Simulation summary

Task: estimate the r2SCAN result for Fe2Sb [P4/nmm, no. 129].
Answer: lattice constant a 4.017 Å, lattice constant c 6.048 Å, density 7.943 g/cm³, mean distance to the nearest neighbour 2.552 Å and mean distance from Sb to its 9 nearest neighbours 2.782 Å

Q: What does HSE06+D3 give for MoCl6 [P-31m, no. 162] (at 2 GPa)?
A: The lattice constant a is 5.889 Å, the lattice constant c is 5.406 Å, the density is 3.156 g/cm³, the mean distance to the nearest neighbour is 2.269 Å, the shortest distance from Mo to its first shell of neighbours is 2.269 Å and the longest distance from Mo to its first shell of neighbours is 2.269 Å.